- MoAs2 [C2/m], +3.6% biaxial strain in the (001) plane: DFT-LDA density of states within about 0.2 eV of the Fermi level 0.494 states/eV per atom
- NiAuIn [Imma], +0.8% uniaxial strain along [010]: MS-B86bl density of states within about 0.2 eV of the Fermi level 0.458 states/eV per atom
- Nb6MoPd [I4/mmm], -1% biaxial strain in the (110) plane: SOGGA density of states within about 0.2 eV of the Fermi level 0.772 states/eV per atom
- InLaPd2 [R-3m]: DFT (PBEsol) density of states within about 0.2 eV of the Fermi level 0.529 states/eV per atom, mean Fermi velocity 5.729 10⁵ m/s
- WNbS4 [P-6m2]: GFN1-xTB (tight binding) density of states within about 0.2 eV of the Fermi level 0.742 states/eV per atom
- IrNi5Cu4 [P4/mmm]: DFT (PBEsol) density of states within about 0.2 eV of the Fermi level 1.386 states/eV per atom
- UAl2 [Fd-3m], +2% uniaxial strain along [001]: DFT (PBEsol) density of states within about 0.2 eV of the Fermi level 1.811 states/eV per atom, spin polarisation near the Fermi level 37.36 %, largest spin moment on one atom 1.995 μB, energy relative to the unstrained cell 4.464 meV/atom, uniaxial stress, positive in tension 3.759 GPa
- ordered Sn0.25Ge0.75 [R3m]: vdW-DF3-opt2 density of states within about 0.2 eV of the Fermi level 0.069 states/eV per atom
- Y4SiSe3 [I4/mmm]: HSE06 hybrid DFT density of states within about 0.2 eV of the Fermi level 0.276 states/eV per atom
- WAs [I4_1md], in the unit cell of WP: LDA+SOC density of states within about 0.2 eV of the Fermi level 0.534 states/eV per atom, mean Fermi velocity 4.585 10⁵ m/s
- MnAu5 [Cmmm]: DFT (PBEsol) density of states within about 0.2 eV of the Fermi level 0.390 states/eV per atom, spin polarisation near the Fermi level -21.98 %, shear modulus (Hill average) 30.55 GPa, Young's modulus (Hill average) 86.25 GPa, largest spin moment on one atom 4.123 μB, Poisson's ratio (Hill average) 0.412
- SrNiGa6 [P4/mmm], on the lattice of CaNiGa6: optPBE-vdW density of states within about 0.2 eV of the Fermi level 0.301 states/eV per atom
- ordered Sn2Ge0.5Si0.5C [Pm]: HSE06 hybrid DFT density of states within about 0.2 eV of the Fermi level 0.142 states/eV per atom
- 4H-Ag [P63/mmc], -3% uniaxial strain along [0001]: AM05 density of states within about 0.2 eV of the Fermi level 0.279 states/eV per atom, mean Fermi velocity 13.39 10⁵ m/s
- Lu3ScGe4 [Cm], biaxially strained by +2% in the (010) plane: HSE12 (remark: doubtful: the average over energy may be far from the value at the Fermi level itself, and can even change the other way) density of states within about 0.2 eV of the Fermi level 0.342 states/eV per atom
- ordered In0.5Al1.5SeTe2 [Imm2], in the unit cell of InSb3Se2Te4: DFT (PBEsol) (remark: doubtful: a control may not isolate what it is meant to, or may not be quite as described) density of states within about 0.2 eV of the Fermi level 0.485 states/eV per atom
- ordered MoGe0.75Sn0.25 [Amm2], under 1 GPa pressure: DFT (PBEsol) density of states within about 0.2 eV of the Fermi level 0.815 states/eV per atom
- 6R-tantalum diselenide, biaxially strained by +0.5% in the (0001) plane: HSE06+D3(BJ) density of states within about 0.2 eV of the Fermi level 0.486 states/eV per atom
- Ca2FeBiO6 [C2/m]: DFT (PBEsol) (remark: not the ground state) density of states within about 0.2 eV of the Fermi level 0.320 states/eV per atom, spin polarisation near the Fermi level -74.24 %, largest spin moment on one atom 2.318 μB
- Te3Se4 [C2/m]: DFT-LDA density of states within about 0.2 eV of the Fermi level 0.257 states/eV per atom
- Hf5Pd3 [P4/mmm]: r2SCAN meta-GGA density of states within about 0.2 eV of the Fermi level 0.717 states/eV per atom
- Ti2Rh [I4/mmm], [001] axis strained by +3%, remaining dimensions unchanged: revTPSS density of states within about 0.2 eV of the Fermi level 0.476 states/eV per atom, mean Fermi velocity 4.053 10⁵ m/s
- Ti2Sn [P6_3/mmc]: r2SCAN+SOC density of states within about 0.2 eV of the Fermi level 0.472 states/eV per atom
- Co6BGa2 [P-62m], alternating spin-up and spin-down (0001) planes: AM05 density of states within about 0.2 eV of the Fermi level 1.832 states/eV per atom, largest spin moment on one atom 0.000 μB